DFT results

Au2AgSi in P-6m2, No. 187, external pressure of 0.5 GPa by LDA => density of states N(E) averaged over approximately E_F ± 0.4 eV 0.337 states/eV per atom
In3BN4 in Cmc2_1, No. 36 by LDA => calculated direct gap E_g,dir 0.490 eV
NaLuZr2O6 in Fm-3m, No. 225 by PBE => formation energy -2.84 eV/atom
MoReTe4 in P-6m2, No. 187 by LDA => density of states N(E) averaged over approximately E_F ± 0.2 eV 0.642 states/eV per atom, max. atomic spin moment m_s 0.000 μB
HfSnS2Se2 in P3m1, No. 156, (0001)-plane biaxial strain: +1.5% by PET-OMat-S+D3(BJ) (machine-learned potential) => ΔE vs. the undeformed cell 4.926 meV atom⁻¹, average in-plane normal stress (+ tensile, − compressive) 2.094 GPa
K2PtCl6-type Rb2HfCl6 by PET-OMat-S+D3(BJ) (machine-learned potential) => cell volume per atom 28.9 Å^3/atom
SrPbCrNbO6 in F-43m by r2SCAN (remark: doubtful: it includes the strain energy of another functional's geometry) => formation energy -2.66 eV/atom
B4PN3 in P-43m by PBE => elastic stiffness constant C44 296.2 GPa, ν_VRH 0.142, estimated Vickers hardness (empirical correlation) 39.44 GPa, speed of sound (longitudinal, polycrystalline) 13.85 km/s, transverse elastic wave velocity in the polycrystal 8.949 km/s, Debye temperature from elastic constants 1501 K